Computed values

Within r2SCAN, Mg2AgGa7 (P-4m2) is found to have a states at the Fermi level per eV per atom of its element (Ag 4d) of 0.065, a states at the Fermi level per eV per atom of its element (Ga 4s) of 0.062 and a states at the Fermi level per eV per atom of its element (Ga 4p) of 0.21.

Within r2SCAN, intermetallic Ca<sub>4</sub>Pd<sub>2</sub>Ga<sub>3</sub> (C2/m) is found to have an absorption of a small sphere in water (400 to 700 nm) of 33 μm²/μm³ and an absorption of a small sphere in water (700 to 1350 nm) of 5.2 μm²/μm³.

intermetallic La<sub>2</sub>Ni<sub>4</sub>Ga<sub>3</sub>Al (P-4m2) was studied in r2SCAN, where its mean Bader basin volume (La) equals 21.2 Å³, its mean Bader basin volume (Ni) equals 17.6 Å³, its mean Bader basin volume (Ga) equals 16.7 Å³ and its mean Bader basin volume (Al) equals 10.9 Å³.

Within r2SCAN, Sc<sub>3</sub>AuSi<sub>3</sub> (scandium gold silicide) (C2/m) is found to have a colour CIELAB (L*) of 74, a colour CIELAB (a*) of -1, a colour CIELAB (b*) of -1 and a colour CIELAB (C*) of 1.

ordered In<sub>2</sub>Se<sub>2.5</sub>S<sub>0.5</sub> (C2/m) was studied in r²SCAN+rVV10, where its band centre from the Fermi level (filled shells, S 3p) equals -3.05 eV.

intermetallic Sc<sub>5</sub>AuIn<sub>4</sub> (P4/mmm) was studied in r2SCAN (remark: metallic, and in good metals electrons carry most of the heat), where its bulk over shear modulus equals 2.37, its longitudinal sound speed equals 4.18 km/s, its transverse sound speed equals 2.17 km/s, its mean sound speed equals 2.43 km/s, its Debye temperature equals 259 K and its minimum lattice thermal conductivity equals 0.61 W/(m K).

intermetallic La<sub>2</sub>Pd<sub>3</sub>Al (P6<sub>3</sub>/mmc) was studied in r2SCAN, where its resistivity times mean free path along worst axis equals 23.6 ×10⁻¹⁶ Ω m².

Within r2SCAN, La2TiIr4Si3 (P-4m2) is found to have a states at Fermi level with spin-orbit coupling of 0.46 per eV per atom and a cohesive energy with spin-orbit coupling of 6.27 eV/atom.

Within r2SCAN, La2HgO4 (C2/m) is found to have a volume of 17.7 Å³/atom.

Sr<sub>2</sub>Pd<sub>4</sub>GeSb<sub>3</sub> (P-4m2) was studied in r2SCAN, where its mean Bader charge (Sr) equals 1.43 e, its mean Bader charge (Pd) equals -0.66 e, its mean Bader charge (Ge) equals -0.02 e and its mean Bader charge (Sb) equals -0.07 e.

Within r2SCAN, CaRh<sub>2</sub>GaP (calcium rhodium gallium phosphide) (I4mm) is found to have an interband ε2 (0.5 eV) of 20, an interband ε2 (0.75 eV) of 31, an interband ε2 (1 eV) of 19, an interband ε2 (1.25 eV) of 16, an interband ε2 (1.5 eV) of 15 and an interband ε2 (2 eV) of 19.

Gd3O4Br (Cmcm) was studied in r2SCAN, where its Neel temperature equals 6.1 K, its mean field temperature equals 14 K and its Curie Weiss temperature equals -25 K.

Co2Ge3O8 (C2/m) was studied in r²SCAN+U, where its volume equals 10.5 Å³/atom.

Na<sub>2</sub>TaNbSe<sub>4</sub> (sodium tantalum niobium selenide) (P-6m2) was studied in r2SCAN, where its mean electron effective mass equals 0.59 m_e.

Ba3Ta2S8 (P2/m) was studied in r²SCAN+rVV10 shifted to the HSE06 gap, where its refractive index at 589 nm (along b) equals 3.30, its refractive index at 589 nm (at 21° from c) equals 3.31 and its refractive index at 589 nm (at 40° from a) equals 3.40.

Bi2InS4Cl (C2/m) was studied in r²SCAN+rVV10, where its mean Bader charge (Bi) equals 1.44 e, its mean Bader charge (In) equals 1.44 e, its mean Bader charge (S) equals -0.90 e and its mean Bader charge (Cl) equals -0.70 e.

Ca2AlRuO6 (P4/mmm) was studied in HSE06, where its theoretical least direct gap equals 2.30 eV.

Within r2SCAN, SrPd<sub>5</sub>Te<sub>2</sub> (strontium palladium telluride) (Immm) is found to have a nearest neighbours (Pd–Te) of 2.57 Å and a nearest neighbours (Sr–Te) of 3.39 Å.

Within r2SCAN, intermetallic Sc<sub>3</sub>IrPd<sub>2</sub>Al<sub>3</sub> (P-62m) is found to have a wavelength (dip in reflectance) of 720 nm and a reflectance (dip in reflectance) of 51 %.

intermetallic Sc<sub>2</sub>AgGa<sub>9</sub> (P4/mmm) was studied in r2SCAN, where its formation energy equals -0.27 eV/atom.

monoclinic CuHo2B4O10 (#14) was studied in r2SCAN, where its site moments without 4f moments (Cu) equals 0.68 μB.

Within r2SCAN, ordered Ta<sub>0.9375</sub>Nb<sub>0.0625</sub> (Cmmm) is found to have a nearest neighbours (Ta–Nb) of 2.85 Å and a nearest neighbours (Ta–Ta) of 2.85 Å.

Cu5Au2Zn5 (C2/m) was studied in r2SCAN, where its interband ε2 (0.5 eV) equals 73, its interband ε2 (0.75 eV) equals 29, its interband ε2 (1 eV) equals 15, its interband ε2 (1.25 eV) equals 12, its interband ε2 (1.5 eV) equals 6.8 and its interband ε2 (2 eV) equals 4.3.

La<sub>2</sub>PdN<sub>2</sub> (lanthanum palladium nitride) (I4/mmm) was studied in r2SCAN, where its field gradient Vzz (La) equals 12.6 ×10²¹ V/m², its field gradient's asymmetry (La) equals 0.00, its quadrupole coupling size (La) equals 62.5 MHz, its highest NQR line (La) equals 13.4 MHz, its field gradient Vzz (N) equals 2.83 ×10²¹ V/m² and its field gradient's asymmetry (N) equals 0.00.

intermetallic Mg<sub>3</sub>Pd<sub>2</sub>In<sub>2</sub> (R-3m) was studied in r2SCAN, where its resistivity times mean free path along worst axis equals 36.9 ×10⁻¹⁶ Ω m².

Na<sub>3</sub>Nd<sub>3</sub>ZrSe<sub>8</sub> (sodium neodymium zirconium selenide) (R-3m) was studied in r²SCAN+rVV10 shifted to the HSE06 gap, where its refractive index at long wavelengths equals 2.48, its electronic permittivity equals 6.17, its refractive index at 589 nm equals 2.76, its birefringence at long wavelengths equals 0.214, its birefringence at 589 nm equals 0.338 and its onset of direct absorption at 1 per μm equals 2.41 eV.

Within r²SCAN+rVV10, K<sub>2</sub>TlInBr<sub>6</sub> (potassium thallium indium bromide) (R3) is found to have a mean Bader basin volume (K) of 22.8 Å³, a mean Bader basin volume (Tl) of 31.5 Å³, a mean Bader basin volume (In) of 15.3 Å³ and a mean Bader basin volume (Br) of 41.9 Å³.

Within r2SCAN, Sr<sub>3</sub>Co(CN)<sub>3</sub> (P6<sub>3</sub>/m) is found to have a gap slope with pressure of 6.2 meV/GPa, a theoretical gap slope with log volume of -0.41 eV, a theoretical least direct gap slope with log volume of -2.75 eV and a hydrostatic bulk modulus of 66.2 GPa.

Sc<sub>3</sub>TiC<sub>2</sub>S<sub>2</sub> (P3m1) was studied in r2SCAN, where its band centre from the Fermi level (filled shells, S 3p) equals -4.45 eV.

Within r²SCAN+rVV10, Li<sub>2</sub>In<sub>2</sub>Se<sub>3</sub>S (C2) is found to have a distance to the next valence band of 0.06 eV.

LuTaB<sub>4</sub> (lutetium tantalum boride) (Immm) was studied in r2SCAN, where its plasma frequency equals 4.52 eV, its rms Fermi velocity equals 8.34 ×10⁵ m/s, its resistivity times mean free path equals 20.8 ×10⁻¹⁶ Ω m², its lowest plasma frequency equals 4.42 eV, its highest plasma frequency equals 4.62 eV and its resistivity times mean free path along best axis equals 19.8 ×10⁻¹⁶ Ω m².

Within r²SCAN + spin-orbit coupling, intermetallic V<sub>3</sub>Mn<sub>2</sub>Fe (P4/mmm) is found to have a magnetic anisotropy constant of 0.095 MJ/m³, a magnetic anisotropy energy of 0.0078 meV per magnetic atom and a spin magnetisation of 0.17 T.